Simulation summary

ωB97M-V/C-PCM//B3LYP-D4 predicts that the aqueous cleavage of the Si-N bond of the silicon-rich nitride cluster model Si(SiH3)3-NHSiH3 by H3PO4 (extra explicit H2O: 3, etchant: 1 mol/L, pathway: direct, no adduct) (remark: this method missed its lab check; no saddle was found, so a constrained structure stands in for it) has a ΔGTS vs. isolated reactants (Si–O formation + Si–N scission, T = 25 °C) of 74.4 kJ mol⁻¹.

LC-ωPBE-D3(BJ)/SMD//B3LYP-D4 predicts that water-induced Si–Si bond scission in the SiH(SiH3)2-SiH3 cluster model of silicon in aqueous solution (no-adduct direct mechanism, +1 explicit H2O, neat water) (remark: this method missed its lab check; a structure keeps a stray imaginary mode) has a ΔG(TS) relative to separated reactants (Si–O formation, Si–Si scission, H transfer, 25 °C) of 176.8 kJ mol⁻¹.

ωB97M-V/SMD//B3LYP-D4 gives Sn-O bond cleavage of the Sn(CH3)2(OH)-OSn(OH)2CH3 cluster for a tin-oxo resist, by OH⁻ anion in aqueous solution (microsolvated by 3 additional H2O, c(etchant) = 1 mol/L, bond hydrolysis) (remark: this method missed its lab check; no saddle was found, so a constrained structure stands in for it; includes the metal's uptake of water; the metal may hold too few waters; forms with a further bridge, which can be much lower, were left out) a Gibbs free energy of activation for Sn–O bond cleavage at 25 °C relative to the separated reactants of -17.3 kJ mol⁻¹.